Within r²SCAN, a Zn atom (bonded to 4 O at 1.97 to 2.02 Å) in low-density amorphous structure of InGaZnO4 at 5.53 grams per cubic centimetre (melt-quench model no. 7, without defects) (remark: such values missed their lab check; a learned potential made the glass) is found to have a ⁶⁷Zn NQCC (C_Q) of 9.5 MHz and an asymmetry parameter η of the electric field gradient tensor of 0.89.